GGA-PBEsol predicts that randomly placed S atoms on Si sites in orthorhombic NiSi (Pnma, orthorhombic) (24% of Si sites, equivalent to 12.0 per 100 total lattice sites) has a typical S–S nearest-neighbor distance of 3.18 angstrom, a typical d_NN(S→Si) of 2.77 angstrom, a typical d_NN(S→Ni) of 2.21 angstrom, a typical Si–Si nearest-neighbor distance of 2.66 angstrom, a typical d_NN(Si→Ni) of 2.28 angstrom and a typical Ni–Ni nearest-neighbor distance of 2.58 angstrom.